First-principles data

Si–N bond cleavage by F⁻ in the silicon nitride cluster model Si(OH)3-NH2 in aqueous solution, 1 further explicit water, etchant at 1 mol/L, associative path by LC-ωPBE-D3(BJ)/SMD//B3LYP-D4 (remark: this method missed its lab check; with so few waters the separated reactants lie too high, so the etchant seems too reactive) → Gibbs energy of the reactant complex relative to the separated reactants (25 °C) -5.5 kJ/mol, Gibbs energy of the first transition state relative to the separated reactants (Si-F forms, 25 °C) 16.4 kJ/mol, Gibbs energy of the first intermediate relative to the separated reactants (adduct, 25 °C) 2.1 kJ/mol, Gibbs energy of the second transition state relative to the separated reactants (H transfer, 25 °C) 19.6 kJ/mol, Gibbs energy of the second intermediate relative to the separated reactants (adduct, 25 °C) 13.2 kJ/mol, Gibbs energy of the third intermediate relative to the separated reactants (adduct, 25 °C) 3.9 kJ/mol
bare Ru(0001) slab, surface Ru atom (bonded to 9 Ru, and to Cl and Si of the adsorbate; level with the adsorbate-free surface's top heavy atom) beside reacted SiCl4 (split into Cl3Si (on Ru) and Cl (on Ru)), adsorbed at an areal density of 0.99/nm² by r2SCAN+rVV10 (remark: other products may be lower) → shortest bond length Ru-Ru 2.59 Å, longest bond length Ru-Ru 2.77 Å, bond length Ru-Cl (to the adsorbate) 2.52 Å, bond length Ru-Si (to the adsorbate) 2.94 Å
quartz (silica) (P3221), H_i-As_Si pair, net spin moment: 0 μB for charge 0, 1 μB for charge -1 by HISS (remark: it has rearranged away from the named sites; one charge is never the lowest (negative U); one vibration describes it poorly; such barriers missed their lab check, and real ones can be far lower) → classical capture barrier from the configuration-coordinate curves (electron capture at charge 0) 0.76 eV
bare (0001) surface of α-Al2O3, C atom (bonded to 3 H and C) of intact adsorbed EtOH, adsorbed at an areal density of 0.73/nm² by HSE06 ΔSCF on r2SCAN+rVV10 geometries → core-level C 1s binding energy (from the vacuum level of the adsorbate-free surface, calibrated to one measured line) 290.53 eV
cubic nickel monoaluminide (Pm-3m), vacancy-assisted Li migration, at a Ni lattice site with a paired Ni vacancy, rich limits bounded by the pure elements or by spontaneously forming vacancies, no competing compounds included by RPBE on r2SCAN geometries (remark: the same calculation in r2SCAN missed its lab check; an upper bound; diffusion in real samples may be far faster) → activation energy of diffusion with equilibrium vacancies (Ni-rich) 3.45 eV, activation energy of diffusion with equilibrium vacancies (Al-rich) 2.41 eV
a-Si3N4 surface bearing 4.3 NH2 groups and 4.3 NH groups per nm², reaction N-H* + GeCl4 → N-GeCl3* + HCl, cell footprint 1.16 nm² by r2SCAN+rVV10 (remark: not checked against measurements; its edge-sharing tetrahedra may be unusually reactive; one patch of a glass that a learned potential made; the adsorbed by-product has given its proton to another atom; the slab has a lower form) → reaction energy (from the separated reactants to the adsorbed products) -0.47 eV, desorption energy of the gaseous product 0.41 eV
underdense amorphous InGaZnO4 of density 4.75 g/cm³, Ga atom (bonded to 4 O; 3.26 Å from the defect) at an O vacancy holding one H (charge +1; as H on metal; the missing O was bonded to 2 In and 1 Ga; nearest metals Ga at 1.9 Å, In at 2.4 Å, In at 2.9 Å, Zn at 3.3 Å and Zn at 4.0 Å) by DFT (r2SCAN) (remark: not checked against measurements; a learned potential made the glass; without the cell's charged background, about 0.2 eV higher per unit of positive charge; with the core hole its sign may differ) → initial-state Ga 1s binding-energy shift (relative to its element's mean in the defect-free film) 0.40 eV, initial-state Ga 1s binding-energy shift (relative to the same atom without the defect) 0.03 eV
a free-standing (100) film of 6 cation layers cut from rutile (P42/mnm) TiO2, 2×2 cell, with 3 NH3 taken up on each face per 54 Å² cell by PBEsol on r2SCAN+rVV10 geometries (remark: not checked against measurements; sensitive to the arrangement of H) → magnitude of the difference between its faces' vacuum levels 0.01 eV